{"formula": "In₂Ag₂TeS₃", "sg": "C2, #5", "xc": "r2SCAN+rVV10", "root mean square displacement (RMSD) of Ag along the crystallographic a axis at 298 K [angstrom]": 0.190, "rms displacement of Ag along the b axis at 298 K [angstrom]": 0.212, "298 K rms displacement ⟨u_c²⟩^(1/2) of silver atoms [angstrom]": 0.181, "root mean square displacement (RMSD) of In along the crystallographic a axis at 298 K [angstrom]": 0.127, "rms displacement of In along the b axis at 298 K [angstrom]": 0.133, "298 K rms displacement ⟨u_c²⟩^(1/2) of indium atoms [angstrom]": 0.134}
{"formula": "CuAuS₄ (copper gold sulfide)", "sg": "P2/c, #13", "xc": "r2SCAN", "root mean square displacement (RMSD) of S along the crystallographic a axis at 298 K [angstrom]": 0.089, "rms displacement of S along the b axis at 298 K [angstrom]": 0.108, "298 K rms displacement ⟨u_c²⟩^(1/2) of sulfur atoms [angstrom]": 0.087}
{"formula": "dolomite-type BaSnB₂O₆", "xc": "r2SCAN", "298 K rms displacement ⟨u_c²⟩^(1/2) of barium atoms [angstrom]": 0.092, "root-mean-square displacement of barium perpendicular to the c axis at 298 K [angstrom]": 0.100, "298 K rms displacement ⟨u_c²⟩^(1/2) of tin atoms [angstrom]": 0.088, "root-mean-square displacement of tin perpendicular to the c axis at 298 K [angstrom]": 0.065, "298 K rms displacement ⟨u_c²⟩^(1/2) of boron atoms [angstrom]": 0.096, "root-mean-square displacement of boron perpendicular to the c axis at 298 K [angstrom]": 0.077}
{"formula": "K₂Mn₃H₄P₄O₁₂", "sg": "R-3m, #166", "xc": "r2SCAN+U", "298 K rms displacement ⟨u_c²⟩^(1/2) of potassium atoms [angstrom]": 0.138, "root-mean-square displacement of potassium perpendicular to the c axis at 298 K [angstrom]": 0.115, "298 K rms displacement ⟨u_c²⟩^(1/2) of manganese atoms [angstrom]": 0.100, "root-mean-square displacement of manganese perpendicular to the c axis at 298 K [angstrom]": 0.095, "298 K rms displacement ⟨u_c²⟩^(1/2) of hydrogen atoms [angstrom]": 0.126, "root-mean-square displacement of hydrogen perpendicular to the c axis at 298 K [angstrom]": 0.179}
{"formula": "Pb3(IO3)2Cl4", "sg": "C2/c", "xc": "r2SCAN", "root mean square displacement (RMSD) of Pb along the crystallographic a axis at 298 K [angstrom]": 0.140, "rms displacement of Pb along the b axis at 298 K [angstrom]": 0.137, "298 K rms displacement ⟨u_c²⟩^(1/2) of lead atoms [angstrom]": 0.162, "root mean square displacement (RMSD) of I along the crystallographic a axis at 298 K [angstrom]": 0.108, "rms displacement of I along the b axis at 298 K [angstrom]": 0.108, "298 K rms displacement ⟨u_c²⟩^(1/2) of iodine atoms [angstrom]": 0.110}
{"formula": "HfBa₂Se₂S₂", "sg": "I4/mmm, #139", "xc": "r2SCAN+rVV10", "298 K rms displacement ⟨u_c²⟩^(1/2) of barium atoms [angstrom]": 0.095, "root-mean-square displacement of barium perpendicular to the c axis at 298 K [angstrom]": 0.115, "298 K rms displacement ⟨u_c²⟩^(1/2) of hafnium atoms [angstrom]": 0.100, "root-mean-square displacement of hafnium perpendicular to the c axis at 298 K [angstrom]": 0.073, "298 K rms displacement ⟨u_c²⟩^(1/2) of selenium atoms [angstrom]": 0.082, "root-mean-square displacement of selenium perpendicular to the c axis at 298 K [angstrom]": 0.124}
{"formula": "In₃O₂F₅", "sg": "Pnma, #62", "xc": "r2SCAN", "root mean square displacement (RMSD) of F along the crystallographic a axis at 298 K [angstrom]": 0.098, "rms displacement of F along the b axis at 298 K [angstrom]": 0.099, "298 K rms displacement ⟨u_c²⟩^(1/2) of fluorine atoms [angstrom]": 0.095}
{"formula": "Nd₂MgRuO₆ (neodymium magnesium ruthenium oxide)", "sg": "P2₁/c, #14", "xc": "r2SCAN", "root mean square displacement (RMSD) of Ru along the crystallographic a axis at 298 K [angstrom]": 0.056, "rms displacement of Ru along the b axis at 298 K [angstrom]": 0.062, "298 K rms displacement ⟨u_c²⟩^(1/2) of ruthenium atoms [angstrom]": 0.058, "root mean square displacement (RMSD) of O along the crystallographic a axis at 298 K [angstrom]": 0.081, "rms displacement of O along the b axis at 298 K [angstrom]": 0.088, "298 K rms displacement ⟨u_c²⟩^(1/2) of oxygen atoms [angstrom]": 0.084}
{"formula": "Na2MnTe2", "sg": "Ibam", "xc": "r2SCAN+rVV10", "root mean square displacement (RMSD) of Te along the crystallographic a axis at 298 K [angstrom]": 0.153, "rms displacement of Te along the b axis at 298 K [angstrom]": 0.146, "298 K rms displacement ⟨u_c²⟩^(1/2) of tellurium atoms [angstrom]": 0.126}
{"formula": "CrGeVO₆", "sg": "P4₂nm, #102", "xc": "r2SCAN+U", "298 K rms displacement ⟨u_c²⟩^(1/2) of chromium atoms [angstrom]": 0.049, "root-mean-square displacement of chromium perpendicular to the c axis at 298 K [angstrom]": 0.056, "298 K rms displacement ⟨u_c²⟩^(1/2) of germanium atoms [angstrom]": 0.050, "root-mean-square displacement of germanium perpendicular to the c axis at 298 K [angstrom]": 0.063, "298 K rms displacement ⟨u_c²⟩^(1/2) of vanadium atoms [angstrom]": 0.052, "root-mean-square displacement of vanadium perpendicular to the c axis at 298 K [angstrom]": 0.066}
{"formula": "maricite-type VMnAgO₄", "xc": "r2SCAN+U", "root mean square displacement (RMSD) of V along the crystallographic a axis at 298 K [angstrom]": 0.075, "rms displacement of V along the b axis at 298 K [angstrom]": 0.084, "298 K rms displacement ⟨u_c²⟩^(1/2) of vanadium atoms [angstrom]": 0.075, "root mean square displacement (RMSD) of O along the crystallographic a axis at 298 K [angstrom]": 0.108, "rms displacement of O along the b axis at 298 K [angstrom]": 0.106, "298 K rms displacement ⟨u_c²⟩^(1/2) of oxygen atoms [angstrom]": 0.101}
{"formula": "Sr2TiIrO6", "sg": "C2/m", "xc": "r2SCAN", "root mean square displacement (RMSD) of Sr along the crystallographic a axis at 298 K [angstrom]": 0.084, "rms displacement of Sr along the b axis at 298 K [angstrom]": 0.086, "298 K rms displacement ⟨u_c²⟩^(1/2) of strontium atoms [angstrom]": 0.083, "root mean square displacement (RMSD) of Ti along the crystallographic a axis at 298 K [angstrom]": 0.061, "rms displacement of Ti along the b axis at 298 K [angstrom]": 0.061, "298 K rms displacement ⟨u_c²⟩^(1/2) of titanium atoms [angstrom]": 0.060}
{"formula": "CuNbO3", "sg": "P21/c", "xc": "r2SCAN", "root mean square displacement (RMSD) of O along the crystallographic a axis at 298 K [angstrom]": 0.088, "rms displacement of O along the b axis at 298 K [angstrom]": 0.085, "298 K rms displacement ⟨u_c²⟩^(1/2) of oxygen atoms [angstrom]": 0.089}
{"formula": "CaMo2O4", "sg": "Pmmn", "xc": "r2SCAN+U", "root mean square displacement (RMSD) of Ca along the crystallographic a axis at 298 K [angstrom]": 0.093, "rms displacement of Ca along the b axis at 298 K [angstrom]": 0.069, "298 K rms displacement ⟨u_c²⟩^(1/2) of calcium atoms [angstrom]": 0.086, "root mean square displacement (RMSD) of Mo along the crystallographic a axis at 298 K [angstrom]": 0.069, "rms displacement of Mo along the b axis at 298 K [angstrom]": 0.066, "298 K rms displacement ⟨u_c²⟩^(1/2) of molybdenum atoms [angstrom]": 0.063}
{"formula": "Mg₂MnNb₂O₈ (magnesium manganese niobium oxide)", "sg": "C2/c, #15", "xc": "r2SCAN+U", "root mean square displacement (RMSD) of Nb along the crystallographic a axis at 298 K [angstrom]": 0.065, "rms displacement of Nb along the b axis at 298 K [angstrom]": 0.066, "298 K rms displacement ⟨u_c²⟩^(1/2) of niobium atoms [angstrom]": 0.062, "root mean square displacement (RMSD) of O along the crystallographic a axis at 298 K [angstrom]": 0.083, "rms displacement of O along the b axis at 298 K [angstrom]": 0.080, "298 K rms displacement ⟨u_c²⟩^(1/2) of oxygen atoms [angstrom]": 0.078}
{"formula": "Y₂ZnS₄ (yttrium zinc sulfide)", "sg": "Pnma, #62", "xc": "r2SCAN", "root mean square displacement (RMSD) of S along the crystallographic a axis at 298 K [angstrom]": 0.099, "rms displacement of S along the b axis at 298 K [angstrom]": 0.099, "298 K rms displacement ⟨u_c²⟩^(1/2) of sulfur atoms [angstrom]": 0.096}
{"formula": "Cs3Er2Br9", "sg": "R-3c", "xc": "r2SCAN+rVV10", "298 K rms displacement ⟨u_c²⟩^(1/2) of cesium atoms [angstrom]": 0.188, "root-mean-square displacement of cesium perpendicular to the c axis at 298 K [angstrom]": 0.178, "298 K rms displacement ⟨u_c²⟩^(1/2) of erbium atoms [angstrom]": 0.142, "root-mean-square displacement of erbium perpendicular to the c axis at 298 K [angstrom]": 0.129, "298 K rms displacement ⟨u_c²⟩^(1/2) of bromine atoms [angstrom]": 0.173, "root-mean-square displacement of bromine perpendicular to the c axis at 298 K [angstrom]": 0.165}
{"formula": "Ca₂PtO₄ (calcium platinum oxide)", "sg": "Pbam, #55", "xc": "r2SCAN", "root mean square displacement (RMSD) of O along the crystallographic a axis at 298 K [angstrom]": 0.075, "rms displacement of O along the b axis at 298 K [angstrom]": 0.079, "298 K rms displacement ⟨u_c²⟩^(1/2) of oxygen atoms [angstrom]": 0.070}
{"formula": "BiPbO₂Cl", "sg": "Cmcm, #63", "xc": "r2SCAN", "root mean square displacement (RMSD) of Pb along the crystallographic a axis at 298 K [angstrom]": 0.100, "rms displacement of Pb along the b axis at 298 K [angstrom]": 0.099, "298 K rms displacement ⟨u_c²⟩^(1/2) of lead atoms [angstrom]": 0.100, "root mean square displacement (RMSD) of Bi along the crystallographic a axis at 298 K [angstrom]": 0.095, "rms displacement of Bi along the b axis at 298 K [angstrom]": 0.092, "298 K rms displacement ⟨u_c²⟩^(1/2) of bismuth atoms [angstrom]": 0.088}
{"formula": "Ca₄CN₄", "sg": "Pnma, #62", "xc": "r2SCAN", "root mean square displacement (RMSD) of N along the crystallographic a axis at 298 K [angstrom]": 0.095, "rms displacement of N along the b axis at 298 K [angstrom]": 0.115, "298 K rms displacement ⟨u_c²⟩^(1/2) of nitrogen atoms [angstrom]": 0.112}
{"formula": "ZrSnS₃ (zirconium tin sulfide)", "sg": "Pnma, #62", "xc": "r2SCAN+rVV10", "root mean square displacement (RMSD) of S along the crystallographic a axis at 298 K [angstrom]": 0.114, "rms displacement of S along the b axis at 298 K [angstrom]": 0.096, "298 K rms displacement ⟨u_c²⟩^(1/2) of sulfur atoms [angstrom]": 0.106}
{"formula": "K₂BaCr₂O₈ (potassium barium chromium oxide)", "sg": "R-3m, #166", "xc": "r2SCAN", "298 K rms displacement ⟨u_c²⟩^(1/2) of oxygen atoms [angstrom]": 0.149, "root-mean-square displacement of oxygen perpendicular to the c axis at 298 K [angstrom]": 0.163}
{"formula": "BaYCo₂O₅ (barium yttrium cobalt oxide)", "sg": "P1, #1", "xc": "r2SCAN+U", "root mean square displacement (RMSD) of Co along the crystallographic a axis at 298 K [angstrom]": 0.072, "rms displacement of Co along the b axis at 298 K [angstrom]": 0.068, "298 K rms displacement ⟨u_c²⟩^(1/2) of cobalt atoms [angstrom]": 0.069, "root mean square displacement (RMSD) of O along the crystallographic a axis at 298 K [angstrom]": 0.096, "rms displacement of O along the b axis at 298 K [angstrom]": 0.084, "298 K rms displacement ⟨u_c²⟩^(1/2) of oxygen atoms [angstrom]": 0.084}
{"formula": "Y₃O₂F₅", "sg": "Pnma, #62", "xc": "r2SCAN", "root mean square displacement (RMSD) of F along the crystallographic a axis at 298 K [angstrom]": 0.105, "rms displacement of F along the b axis at 298 K [angstrom]": 0.112, "298 K rms displacement ⟨u_c²⟩^(1/2) of fluorine atoms [angstrom]": 0.100}